Crystal, Space group, System, Functional, Remark, Result
Li4Sr4Bi3Sb, I4mm, "+1.5% uniaxial strain along [100], other dimensions held", PBEsol, -, hole conductivity effective mass (directional harmonic mean) 0.180 m₀; energy relative to the unstrained structure 1.342 meV/atom; longitudinal stress in uniaxial tension (+) or compression (−) 0.995 GPa
In4SbSe3, I4/mmm, -1% biaxial strain in the (001) plane, r²SCAN, -, lattice strain Δd/d_0 of the (001) planes 0.869 %
MoMgF₆, P-31c, -, CHGNet 0.3.0 (machine-learned potential), without LO-TO splitting, highest Γ-point phonon frequency 579 1/cm
B2 AlIr, -, +0.75% biaxial strain parallel to (111), r²SCAN, -, volume 13.6 Å3/atom